DFT results

Q: What does rev-vdW-DF2 give for CuIrBr6 in C2/m (on the lattice of CuIrCl6)?
A: The mean distance to the closest neighbouring atom is 2.421 Å and the average distance from the Br site to its first coordination shell is 2.435 Å.